First-principles data

- hexagonal CaIn2P2(0001) grown on cubic boron arsenide (111)B: r2SCAN+rVV10 W_sep 1.99 J m-2, minimum atom–atom distance between film and substrate 1.93 Å, interface dipole (ID) -0.50 eV
- Bi_Ge or Bi_Si substitutional defect at the NiSi0.5Ge0.5(010)/Si0.5Ge0.5(001) interface, 1.62·10¹⁴ at./cm²: DFT-r2SCAN (remark: an idealized interface; this method failed its lab check) relative energy E_rel at the silicon site in the 1st atomic plane of Si0.5Ge0.5 (main interface site taken as zero) 0.31 eV, relative energy E_rel at the germanium site in the 1st atomic plane of Si0.5Ge0.5 (main interface site taken as zero) 0.00 eV, relative energy (Ge site in bulk-like NiSi0.5Ge0.5 vs. main interface site) 1.02 eV
- tetragonal Bi2OS2(001) grown on kesterite Cu2ZnGeTe4(001): r2SCAN+rVV10 W_sep 0.38 J m-2, minimum atom–atom distance between film and substrate 2.30 Å
- gallium nitride (000-1)/palladium monogermanide interface: r2SCAN with HSE06 band edges (remark: this method failed its lab check) electron Schottky barrier 1.21 eV, hole Schottky barrier 1.95 eV
- P in place of Si at the interface of SiO2 on Si(001), graded model, 0.84×10¹⁴ per cm²: DFT-r2SCAN (remark: includes band bending; an idealized interface; this method failed its lab check) ΔV_dopant (electron energy, SiO2 − Si) -0.40 eV
- In0.25Al0.75P–AlAs0.75P0.25 heterointerface (substrate: GaAs(001)): HSE06 with spin–orbit coupling E_c(AlAs0.75P0.25) - E_c(In0.25Al0.75P) 0.084 eV, E_v(In0.25Al0.75P) - E_v(AlAs0.75P0.25) -0.193 eV, theoretical band gap E_g of In0.25Al0.75P 2.049 eV, theoretical band gap E_g of AlAs0.75P0.25 1.941 eV
- tetragonal Ga2AsP(100) [zincblende (110)]/cubic Ca3SnO(110) stack: r2SCAN+rVV10 with HSE06 band edges E_v(Ga2AsP) - E_v(Ca3SnO) -0.89 eV, E_c(Ga2AsP) - E_c(Ca3SnO) 0.63 eV
- Pnma LaBO3(101) on Fm-3m CaTe(100): r2SCAN+rVV10 W_sep 0.55 J m-2, minimum atom–atom distance between film and substrate 2.25 Å, interface dipole (ID) -1.02 eV